Calculated properties

Compound & System & Theory & Remark & Result \\
\hline
hydroxylated (-111) surface of monoclinic HfO2 with terminal and bridging OH coverages of 2.3 and 2.3 nm⁻², respectively & reaction O-H* + HfCp(NMe2)3 → O-Hf(C5H5)(NMe2)2* + HNMe2 (HfCp(NMe2)3 = (cyclopentadienyl)tris(dimethylamido)hafnium), 1.31 nm² slab cell, gas phase at 10 Pa & transition-state theory on optB88-vdW//r2SCAN+rVV10 & not checked against measurements & E_a for desorption of the gaseous product (Arrhenius, 250 °C) 0.63 eV; log10[k_des(product) (s⁻¹)] at 250 °C 12.4 \\
a-WO3 with 4.1 OH/nm² (W native oxide model) & reaction C4H10O3P* + H2 → BuPO3H2 + H* at a full inhibitor layer of butylphosphonic acid (bound by BuPO3H2 + OH* → PC4H10O3* + H2O; 1.4 per nm²), 1.46 nm² slab cell, gas phase at 10 Pa & transition-state theory on optB88-vdW//r2SCAN+rVV10 & r2SCAN+rVV10 missed its lab check on layers' densities and losses; one patch of a glass that a learned potential made; other bonds change too & E_a for desorption of the gaseous product (Arrhenius, 250 °C) 1.16 eV; log10[k_des(product) (s⁻¹)] at 250 °C 9.4 \\
amorphous SiO2 surface bearing 4.1 OH groups per nm² & reaction C8H18O3P* + H2O → OctPO3H2 + OH* at a full inhibitor layer of octylphosphonic acid (bound by OctPO3H2 + OH* → PC8H18O3* + H2O; 4.1 per nm²), 1.45 nm² slab cell, gas phase at 10 Pa & transition-state theory on HSE06-D3(BJ)//r2SCAN+rVV10 & r2SCAN+rVV10 missed its lab check on layers' densities and losses; one patch of a glass that a learned potential made; the reference surface relaxed to a lower form; the slab has a lower form & E_a for desorption of the gaseous product (Arrhenius, 250 °C) 1.35 eV; log10[k_des(product) (s⁻¹)] at 250 °C 9.3 \\
clean TiN(100) surface & reaction Mo(cht)(CO)3 → Mo(cht)(CO)2* + CO* (and then CO leaves to the gas; Mo(cht)(CO)3 = tricarbonyl(cycloheptatriene)molybdenum) at a full inhibitor layer of ethanol (bound by EtOH → C2H5O* + ½ H2; 6.7 per nm²), less one molecule per cell,, 1.78 nm² slab cell, gas phase at 10 Pa & transition-state theory on rev-vdW-DF2//r2SCAN+rVV10 & not checked against measurements; with estimated vibrations & E_a for desorption of the gaseous product (Arrhenius, 250 °C) 0.64 eV; log10[k_des(product) (s⁻¹)] at 250 °C 9.7 \\
amorphous Si3N4 surface with 4.3 NH2 nm⁻² and 4.3 NH nm⁻² & reaction N-H* + Cu(dmap)2 → N-Cu(dmap)* + Hdmap (Cu(dmap)2 = bis(1-dimethylamino-2-propoxo)copper), 2.33 nm² slab cell, gas phase at 10 Pa & transition-state theory on HSE06-D3(BJ)//r2SCAN+rVV10 & not checked against measurements; its edge-sharing tetrahedra may be unusually reactive; one patch of a glass that a learned potential made; the slab has a lower form & E_a for desorption of the gaseous product (Arrhenius, 250 °C) 0.84 eV; log10[k_des(product) (s⁻¹)] at 250 °C 11.8 \\
2×1 reconstruction of Si(100) with one NH2 and one H coadsorbed on each dimer and NH2 at the same end of every dimer in a row & reaction Ru(tmm)(CO)3 → Ru(tmm)(CO)2* + CO (Ru(tmm)(CO)3 = tricarbonyl(trimethylenemethane)ruthenium), 1.18 nm² slab cell, gas phase at 10 Pa & transition-state theory on rev-vdW-DF2//r2SCAN+rVV10 & not checked against measurements & E_a for desorption of the gaseous product (Arrhenius, 250 °C) 0.09 eV; log10[k_des(product) (s⁻¹)] at 250 °C 13.0 \\
amorphous Al2O3 surface bearing 7.2 OH groups per nm² & reaction O-H* + MoO2(acac)2 → O-MoO2(acac)* + Hacac (MoO2(acac)2 = bis(acetylacetonato)dioxomolybdenum) at a full inhibitor layer of bis(dimethylamino)dimethylsilane (bound by SiMe2(NMe2)2 + H* → SiC4H12N* + C2H7N; 1.8 per nm²), less one molecule per cell,, 1.11 nm² slab cell, gas phase at 10 Pa & transition-state theory on optB88-vdW//r2SCAN+rVV10 & not checked against measurements; one patch of a glass that a learned potential made; the slab has a lower form; with estimated vibrations & E_a for desorption of the gaseous product (Arrhenius, 250 °C) 0.84 eV; log10[k_des(product) (s⁻¹)] at 250 °C 9.9 \\
amorphous InGaZnO4 surface bearing 6.9 OH groups per nm² & reaction O-H* + Hf(MeCp)2Me(OMe) → O-Hf(MeCp)2Me* + MeOH (Hf(MeCp)2Me(OMe) = methoxo(methyl)bis(methylcyclopentadienyl)hafnium), 1.16 nm² slab cell, gas phase at 10 Pa & transition-state theory on optB88-vdW//r2SCAN+rVV10 & not checked against measurements; one patch of a glass that a learned potential made; the slab has a lower form; with estimated vibrations & E_a for desorption of the gaseous product (Arrhenius, 250 °C) 1.03 eV; log10[k_des(product) (s⁻¹)] at 250 °C 7.2 \\
amorphous MoO3 with 4.1 OH per nm² (a model of molybdenum's native oxide) & reaction Ru(EtCp)2 → C14H17Ru* + H* (by C-H scission, and then H2O leaves to the gas; Ru(EtCp)2 = bis(ethylcyclopentadienyl)ruthenium) at a full inhibitor layer of 3-hexyne (bound by hexyne + H* → C6H11*; 2.7 per nm²), less one molecule per cell,, 1.46 nm² cell, gas at 10 Pa & transition-state theory on r2SCAN+rVV10 & not checked against measurements; one patch of a glass that a learned potential made; with estimated vibrations & E_a for desorption of the gaseous product (Arrhenius, 250 °C) 0.80 eV; log10 of the pre-exponential of the product desorption step in s⁻¹ at 250 °C 12.7; log10[k_des(product) (s⁻¹)] at 250 °C 5.0 \\
bare W(110) & reaction C11H26NSi* + H2O → C11H27NOSi + H* at a full inhibitor layer of (dimethylamino)dimethyl(octyl)silane (bound by SiMe2(nOct)(NMe2) → SiC11H26N* + CH3*; 1.3 per nm²), 1.48 nm² cell, gas at 10 Pa & transition-state theory on optB88-vdW//r2SCAN+rVV10 & r2SCAN+rVV10 missed its lab check on layers' densities and losses; the reference surface relaxed to a lower form & E_a for desorption of the gaseous product (Arrhenius, 250 °C) 2.10 eV; log10[k_des(product) (s⁻¹)] at 250 °C 1.5 \\
OH-terminated wz-CoO(0001), 5.7 bridge-bonded OH per nm², a model for cobalt's native oxide & reaction Mo(cht)(CO)3 → C10H7MoO3* + H* (by C-H scission, and then H2O leaves to the gas, taking the surface's OH with it; Mo(cht)(CO)3 = tricarbonyl(cycloheptatriene)molybdenum), 1.40 nm² slab cell, gas phase at 10 Pa & transition-state theory on r2SCAN+rVV10 & not checked against measurements & E_a for desorption of the gaseous product (Arrhenius, 250 °C) 0.86 eV; log10 of the pre-exponential of the product desorption step in s⁻¹ at 250 °C 16.3; log10[k_des(product) (s⁻¹)] at 250 °C 8.1 \\
bare Mo(110) & reaction C5H13O2Si* + H2 → C5H14O2Si + H* at a full inhibitor layer of trimethoxy(propyl)silane (bound by Si(nPr)(OMe)3 → SiC5H13O2* + CH2O* + ½ H2; 2.0 per nm²), 1.54 nm² cell, gas at 10 Pa & transition-state theory on r2SCAN+rVV10 & this method missed its lab check on layers' densities and losses; with estimated vibrations & E_a for desorption of the gaseous product (Arrhenius, 250 °C) 1.73 eV; log10 of the pre-exponential of the product desorption step in s⁻¹ at 250 °C 21.1; log10[k_des(product) (s⁻¹)] at 250 °C 4.4 \\